- amorphous InGaZnO4 (cooled at 3 K/ps), O atom (bonded to 1 In, 1 Ga and 2 Zn; 2.83 Å from the defect) at an O vacancy holding two H (charge +2; as one H on metal and a hydroxyl; the missing O was bonded to 3 In and 1 Zn; nearest metals In at 2.1 Å, In at 2.1 Å, In at 2.6 Å, Zn at 2.7 Å and Ga at 3.2 Å): DFT-r2SCAN (remark: such values missed their lab check; a learned potential made the glass) ¹⁷O quadrupolar coupling constant C_Q 2.40 MHz, electric field gradient asymmetry parameter 0.84